DFT results

Co<sub>7</sub>Ni<sub>8</sub>Ga (space group Pmm2) by r²SCAN -> magnetic moment 1.1 μB/atom
KV<sub>4</sub>O<sub>9</sub> (space group Pc) by r²SCAN+U (remark: the magnetic order is undecided) -> magnetic moment 0.1 μB/atom
NaPt<sub>2</sub>Si<sub>2</sub> (space group I4/mmm) by r²SCAN -> magnetic moment 0.0 μB/atom
LiCuGe<sub>2</sub>Te<sub>3</sub> (space group Cm) by HSE06 -> magnetic moment 0.0 μB/atom
NiRhO3 (space group R-3) by r²SCAN -> magnetic moment 0.2 μB/atom
MnPt<sub>3</sub>O<sub>8</sub> (space group P2/m) by HSE06 (remark: the magnetic order is undecided) -> magnetic moment 0.0 μB/atom
BeAl<sub>3</sub>As<sub>3</sub>Se (space group Pmn2<sub>1</sub>) by HSEsol -> magnetic moment 0.0 μB/atom
Al3Te5 (space group P21/c) by r²SCAN -> magnetic moment 0.0 μB/atom
KLiTe (space group P4/nmm) by HSE06 -> magnetic moment 0.0 μB/atom
ordered Sr<sub>0.5</sub>Ca<sub>0.5</sub>PbO<sub>3</sub> (space group R3) by HSE06 -> magnetic moment 0.0 μB/atom
CsBaSr2 (space group Fm-3m) by r²SCAN+rVV10 -> magnetic moment 0.0 μB/atom
Nd<sub>2</sub>GeSe (space group P4/mmm) by r²SCAN+rVV10 (remark: 4f moments left out) -> magnetic moment 0.0 μB/atom
Mg<sub>4</sub>VO<sub>5</sub> (space group I4/mmm) by r²SCAN+U -> magnetic moment 0.0 μB/atom
ZnGaON (space group P3m1) by r²SCAN -> magnetic moment 0.0 μB/atom
TlIn(PO<sub>4</sub>)(OH) (space group Pna2<sub>1</sub>) by HSE06 -> magnetic moment 0.0 μB/atom
Mg<sub>2</sub>BeN<sub>2</sub> (space group R-3m) by r²SCAN -> magnetic moment 0.0 μB/atom